First-principles data

* Ni<sub>2</sub>CoAl<sub>5</sub> [Imm2, orthorhombic]: DFT (r2SCAN) formation energy -0.35 eV atom⁻¹
* Ba<sub>2</sub>RuFeSe<sub>6</sub> [Fm-3m, cubic]: PBEsol+SOC net magnetization 0.55 μB per atom